Calculations on the reaction [C5H13O2Si]* + Mo(PhEt)2 → [C5H13O2Si]Mo(PhEt)* + PhEt (Mo(PhEt)2 = bis(ethylbenzene)molybdenum) at a full inhibitor layer of trimethoxy(propyl)silane (bound by Si(nPr)(OMe)3 + H* → SiC5H13O2* + CH4O; 2.8 per nm²), less one molecule per cell, on amorphous SiO2 with 4.1 OH/nm² (lateral cell area 1.45 nm², under 10 Pa of gas) with transition-state theory on optB88-vdW//r2SCAN+rVV10 (remark: not checked against measurements; from a constrained structure, not a true saddle; one patch of a glass that a learned potential made; the constraint may raise the top; the slab has a lower form; with estimated vibrations) yield a log10(k/s⁻¹) from the adsorbed state at 250 °C of -14.0.